Task: estimate the scalar-relativistic MP2 result for the oxygen–lutetium neutral-atom pair in isolation (zero of energy at infinitely separated atoms, lowest electronic state obtained) (remark: not checked against measurements).
Answer: E_int at R = 0.5 Å 829.0 eV, E_int at R = 0.6 Å 451.6 eV, E_int at R = 0.7 Å 248.4 eV, E_int at R = 0.8 Å 137.3 eV, E_int at R = 0.9 Å 75.69 eV and E_int at R = 1 Å 41.45 eV

Task: estimate the scalar-relativistic MP2 result for the calcium–arsenic neutral-atom pair in isolation (zero of energy at infinitely separated atoms, lowest electronic state obtained) (remark: not checked against measurements).
Answer: E_int at R = 0.5 Å 1212.8 eV, E_int at R = 0.6 Å 668.1 eV, E_int at R = 0.7 Å 404.6 eV, E_int at R = 0.8 Å 261.6 eV, E_int at R = 0.9 Å 172.8 eV and E_int at R = 1 Å 114.4 eV

Task: estimate the scalar-relativistic CCSD(T) result for an isolated pair of neutral O and Bi atoms (lowest electronic state found, relative to the separate atoms) (remark: not checked against measurements).
Answer: E_int at R = 0.8 Å 214.4 eV

Task: estimate the scalar-relativistic Hartree-Fock result for the In + In system (two neutral atoms in free space) (zero of energy at infinitely separated atoms, lowest electronic state obtained) (remark: not checked against measurements).
Answer: E_int at R = 1.4 Å 51.20 eV, E_int at R = 1.5 Å 33.83 eV, E_int at R = 1.6 Å 22.57 eV, E_int at R = 1.8 Å 10.18 eV, E_int at R = 2 Å 4.474 eV and E_int at R = 2.2 Å 1.772 eV

Task: estimate the scalar-relativistic r2SCAN result for the argon–cesium neutral-atom pair in isolation (zero of energy at infinitely separated atoms, lowest electronic state obtained) (remark: not checked against measurements).
Answer: E_int at R = 0.25 Å 10145.0 eV, E_int at R = 0.3 Å 6653.2 eV, E_int at R = 0.35 Å 4488.2 eV, E_int at R = 0.4 Å 3156.3 eV, E_int at R = 0.45 Å 2302.9 eV and E_int at R = 0.5 Å 1730.6 eV

Task: estimate the scalar-relativistic CCSD(T) result for an isolated pair of neutral Ge and Kr atoms (lowest electronic state found, relative to the separate atoms) (remark: not checked against measurements).
Answer: E_int at R = 0.35 Å 5024.4 eV, E_int at R = 0.4 Å 3520.1 eV, E_int at R = 0.45 Å 2514.7 eV, E_int at R = 0.5 Å 1838.3 eV, E_int at R = 0.6 Å 1056.9 eV and E_int at R = 0.7 Å 586.3 eV

Task: estimate the scalar-relativistic r2SCAN result for the nickel–cesium neutral-atom pair in isolation (zero of energy at infinitely separated atoms, lowest electronic state obtained) (remark: not checked against measurements).
Answer: E_int at R = 0.7 Å 709.1 eV, E_int at R = 0.8 Å 424.7 eV, E_int at R = 0.9 Å 254.0 eV, E_int at R = 1 Å 153.4 eV, E_int at R = 1.1 Å 94.09 eV and E_int at R = 1.2 Å 58.46 eV

Q: What does scalar-relativistic Hartree-Fock give for an isolated pair of neutral He and Tc atoms (lowest electronic state found, relative to the separate atoms) (remark: not checked against measurements)?
A: The E_int at R = 0.7 Å is 72.54 eV, the E_int at R = 0.8 Å is 45.72 eV, the E_int at R = 0.9 Å is 29.64 eV, the E_int at R = 1 Å is 19.53 eV, the E_int at R = 1.1 Å is 13.09 eV and the E_int at R = 1.2 Å is 9.034 eV.

Task: estimate the scalar-relativistic MP2 result for the germanium–yttrium neutral-atom pair in isolation (zero of energy at infinitely separated atoms, lowest electronic state obtained) (remark: not checked against measurements).
Answer: E_int at R = 0.9 Å 228.4 eV, E_int at R = 1 Å 148.9 eV, E_int at R = 1.1 Å 98.36 eV, E_int at R = 1.2 Å 65.15 eV, E_int at R = 1.3 Å 42.83 eV and E_int at R = 1.4 Å 28.00 eV

Task: estimate the scalar-relativistic r2SCAN result for the rubidium–antimony neutral-atom pair in isolation (zero of energy at infinitely separated atoms, lowest electronic state obtained) (remark: not checked against measurements).
Answer: E_int at R = 2.2 Å 3.003 eV, E_int at R = 2.4 Å 1.405 eV, E_int at R = 2.6 Å 0.155 eV, E_int at R = 2.8 Å -0.512 eV and E_int at R = 3 Å -0.898 eV

Q: What does scalar-relativistic LDA give for an isolated pair of neutral Cl and Cr atoms (lowest electronic state found, relative to the separate atoms) (remark: not checked against measurements)?
A: The E_int at R = 1.1 Å is 41.17 eV, the E_int at R = 1.2 Å is 25.83 eV, the E_int at R = 1.3 Å is 15.44 eV, the E_int at R = 1.4 Å is 8.452 eV, the E_int at R = 1.5 Å is 3.576 eV and the E_int at R = 1.6 Å is 0.300 eV.

Q: What does scalar-relativistic ωB97M-V give for the silicon–ruthenium neutral-atom pair in isolation (zero of energy at infinitely separated atoms, lowest electronic state obtained) (remark: not checked against measurements)?
A: The E_int at R = 0.5 Å is 1157.6 eV, the E_int at R = 0.6 Å is 659.8 eV, the E_int at R = 0.7 Å is 400.8 eV, the E_int at R = 0.8 Å is 251.4 eV, the E_int at R = 0.9 Å is 158.0 eV and the E_int at R = 1 Å is 97.26 eV.

Task: estimate the scalar-relativistic r2SCAN result for an isolated pair of neutral Zn and Tc atoms (lowest electronic state found, relative to the separate atoms) (remark: not checked against measurements).
Answer: E_int at R = 0.3 Å 8201.4 eV, E_int at R = 0.35 Å 5517.7 eV, E_int at R = 0.4 Å 3817.4 eV, E_int at R = 0.45 Å 2730.8 eV, E_int at R = 0.5 Å 2011.0 eV and E_int at R = 0.6 Å 1062.3 eV

Task: estimate the scalar-relativistic MP2 result for an isolated pair of neutral V and Kr atoms (lowest electronic state found, relative to the separate atoms) (remark: not checked against measurements).
Answer: E_int at R = 1.6 Å 11.70 eV, E_int at R = 1.8 Å 5.446 eV, E_int at R = 2 Å 2.406 eV, E_int at R = 2.2 Å 1.006 eV, E_int at R = 2.4 Å 0.400 eV and E_int at R = 2.6 Å 0.155 eV

Q: What does scalar-relativistic Hartree-Fock give for the oxygen–fluorine neutral-atom pair in isolation (zero of energy at infinitely separated atoms, lowest electronic state obtained) (remark: not checked against measurements)?
A: The E_int at R = 0.3 Å is 771.8 eV, the E_int at R = 0.35 Å is 535.3 eV, the E_int at R = 0.4 Å is 374.6 eV, the E_int at R = 0.45 Å is 265.3 eV, the E_int at R = 0.5 Å is 189.0 eV and the E_int at R = 0.6 Å is 96.09 eV.

Task: estimate the scalar-relativistic r2SCAN result for the zirconium–antimony neutral-atom pair in isolation (zero of energy at infinitely separated atoms, lowest electronic state obtained) (remark: not checked against measurements).
Answer: E_int at R = 0.8 Å 601.3 eV, E_int at R = 0.9 Å 374.5 eV and E_int at R = 1 Å 243.8 eV